compound, system, functional, remark, d(As_attacked–As_leaving) [angstrom], distance of the molecule's chlorine atom from the attacked arsenic atom [angstrom], distance between the attacking molecule's chlorine and the transferring hydrogen [angstrom], distance between the leaving As and the transferred H [angstrom]
a-As₂Se₃, "reaction As-As + HCl → As-Cl + H-As of one molecule with one As-As bond, at one 2.55 Å bond picked for a low transition state, with the attacked As bonded to 2 Se and 1 As, and the leaving As to 1 Se and 2 As at angles of 85° and 101° to the bond, with the molecule beside it, before it reacts", r²SCAN+rVV10, a learned potential made the glass, 2.51, 3.44, 1.34, 3.74